With DFT (PBEsol), we obtain for Co8 Cu1(001) surface (I4/mmm, No. 139) (7.0 Å film) a density of states within about 0.2 eV of the Fermi level of 1.143 states/eV per atom, a spin polarisation near the Fermi level of -71.64 % and a largest spin moment on one atom of 1.837 μB.
Calculations on Hf2ZrS4Se2 (C2) with DFT-LDA (remark: doubtful) yield a mean electron effective mass of 0.53 electron masses.
With hybrid DFT (HSE06), we obtain for substitutional Gd on the Ca site in ilmenite-type calcium stannate (12.5% Gd) (remark: doubtful) a net spin moment of the cell of 7 μB and a largest spin moment on one atom of 6.927 μB.
Calculations on substitutional Sn on the Ge site (next to 2 Co and 4 Fe) in Co1 Fe5 Ge6 (P2/m, No. 10) (1 in 12) with BEEF-vdW (remark: doubtful: the result may owe much to the strain of another method's geometry) yield a net spin moment of the cell of 14.66 μB and a largest spin moment on one atom of 1.698 μB.
Calculations on Au1 Pd2 Y2(100) surface (P4/mbm, No. 127) (7.4 Å film) with DFT-LDA (remark: doubtful) yield a density of states within about 0.2 eV of the Fermi level of 0.526 states/eV per atom.
Calculations on substitutional Ga on the Tl site in Au1 S2 Tl1 (P4/mbm, No. 127) (1 in 8) with SCAN+rVV10 (remark: doubtful: it includes the strain energy of another functional's geometry) yield a substitution energy of 0.90 eV.
Calculations on Al3 Cu2 Ni1 Zr3 (P31m, No. 157) with r²SCAN+SOC yield a density of states within about 0.4 eV of the Fermi level of 0.520 states/eV per atom.
Calculations on the (100) surface of MoRh2Cu (I4/mmm) (3.8 Å film) with BEEF-vdW yield a work function of 5.16 eV.